DFT results

Compound  Symmetry  Functional  Result
Ca₃Pd₂Ag  P4/mmm  DFT-r2SCAN  interband ε2 (3 eV) 3.9; interband ε2 (5 eV) 3.8
Y2Ni2Al  Immm  DFT-r2SCAN  permittivity at 633 nm (ε1) -3.0; permittivity at 633 nm (ε2) 18
YPdAl  Pbcm  DFT-r2SCAN  nearest neighbours (Pd–Al) 2.66 Å; nearest neighbours (Y–Pd) 2.92 Å
Sr₂MnZrSe₅  Cmc2₁  r2SCAN+rVV10  bulk over shear modulus 1.80; longitudinal sound speed 3.82 km/s; transverse sound speed 2.16 km/s; mean sound speed 2.40 km/s; Debye temperature 242 K; minimum lattice thermal conductivity 0.52 W/(m K)
Zn2V3O8  P1  r2SCAN+U  elastic constant (C44) 58.1 GPa; elastic constant (C55) 75.8 GPa; elastic constant (C66) 45.3 GPa; elastic constant (C14) 6.9 GPa; elastic constant (C15) -3.4 GPa; elastic constant (C16) -4.6 GPa
Y2Ni15Ru2  R-3m  DFT-r2SCAN  mean Bader charge (Y) 1.76 e; mean Bader charge (Ni) -0.21 e; mean Bader charge (Ru) -0.16 e
Ba3Te2O9  R-3c  r2SCAN + SOC  valence spin splitting 0.00 meV; valence spin splitting coefficient α 0.00 eV Å; conduction spin splitting 0.00 meV; conduction spin splitting coefficient α 0.00 eV Å
PrNi₂Sb₂  I4/mmm  DFT-r2SCAN  field gradient Vzz (Ni) 0.32 ×10²¹ V/m²; field gradient's asymmetry (Ni) 0.00; quadrupole coupling size (Ni) 1.26 MHz; highest NQR line (Ni) 0.629 MHz; field gradient Vzz (Sb) 20.9 ×10²¹ V/m²; field gradient's asymmetry (Sb) 0.00
La₄N₂Te₂Se  C2/m  r2SCAN+rVV10  elastic constant (C46) -1.8 GPa
C28H28N2O8  P-1  r2SCAN+rVV10  mean Bader basin volume (C) 9.8 Å³; mean Bader basin volume (H) 5.8 Å³; mean Bader basin volume (O) 16.9 Å³; mean Bader basin volume (N) 12.0 Å³
P₂Se  Cm  r2SCAN+rVV10  mean electron mass 0.58 electron masses
ZrNiAuAl  P-6m2  DFT-r2SCAN  unscreened plasma energy of free electrons 3.00 eV; least unscreened plasma energy over polarisations 1.80 eV; lowest plasmon 14.76 eV; sunlight absorbed by an opaque piece 51 %; daylight through a 10 nm film 21 %; width of hyperbolic range 0.07 eV